{"compound": "(11-20)-oriented Rb2PtC2 surface", "space_group": "P-3m1, no. 164", "system": "film 8.2 angstroms in thickness", "method": "HSE06@PBE", "calculated band gap [eV]": 1.3}
{"compound": "Sc3Ga2N5", "space_group": "C2/m, no. 12", "method": "r2SCAN", "calculated band gap [eV]": 1.6}